DFT results

Crystal, Symmetry, Functional, Average distance from the Li site to its first coordination shell [angstrom]
Rb2Na2Li2SbP, Pm, DFT-PBEsol, 2.396
Ca3Li4In2, C2/m, DFT-r2SCAN, 3.020